Calculated properties

reaction MoCp2Cl2* → MoCp2Cl* + Cl* on Mo(110) precovered with 1.7 (Cp) per nm², 1.75 nm² of surface per periodic cell; harmonic transition-state theory on r2SCAN+rVV10//rev-vdW-DF2 (remark: the same calculation in rev-vdW-DF2 missed its lab check on clean surfaces' barriers; the path may rise further; any barrier to entering the layer is left out; only an estimate, as no saddle converged; may be too fast, as any rise to the separated fragments isn't counted; further bonds break past the saddle); log10 of the reaction probability per collision from the gas (300 °C, if the layer doesn't block it): 0.0
reaction RhCp(CO)2* → Rh(cyclo[CCHCHCHCH])(CO)2* + H* on Rh(211) precovered with 11.2 H per nm², 1.78 nm² of surface per periodic cell; harmonic transition-state theory on r2SCAN+rVV10//rev-vdW-DF2 (remark: the same calculation in rev-vdW-DF2 missed its lab check on clean surfaces' barriers; the barrier may be too low, as DFT didn't follow the whole path; DFT didn't follow the whole path; the saddle is mainly another motion than the bond's breaking; the slab's lower magnetic state isn't used; may be too fast, as any rise to the separated fragments isn't counted); log10 of the reaction probability per collision from the gas (300 °C, if the layer doesn't block it): 0.0
the reaction HCOOH* → COOH* + H* on Ru(0001) precovered with 2.5 acac per nm², 1.59 nm² cell, acac: acetylacetonate; harmonic transition-state theory on optB88-vdW//rev-vdW-DF2 (remark: the same calculation in rev-vdW-DF2 missed its lab check on clean surfaces' barriers; any barrier to entering the layer is left out; the saddle is mainly another motion than the bond's breaking); log10 of the reaction probability per collision from the gas (300 °C, if the layer doesn't block it): -0.5
the reaction H2O2* → 2 OH* on Ir(111) precovered with 2.9 CH2CHCH2 per nm², 1.03 nm² cell; harmonic transition-state theory on r2SCAN+rVV10//rev-vdW-DF2 (remark: the same calculation in rev-vdW-DF2 missed its lab check on clean surfaces' barriers; any barrier to entering the layer is left out); log10 of the reaction probability per collision from the gas (300 °C, if the layer doesn't block it): 0.0